Calculated properties

Task: estimate the r²SCAN+U result for hexagonal TlNiF₃.
Answer: thallium 6s occupation number per atom 1.9, occupied Tl 6s band centre relative to the VBM -1.81 eV, thallium 6p occupation number per atom 0.5, occupied Tl 6p band centre relative to the VBM -3.45 eV, nickel 3d occupation number per atom 8.1 and occupied Ni 3d band centre relative to the VBM -2.22 eV

Q: What does r2SCAN meta-GGA give for monoclinic La₂MoCrC₃ [Cm]?
A: The carbon 2p occupation number per atom is 3.2 and the band center ε_2p − E_F of occupied C states is -3.13 eV.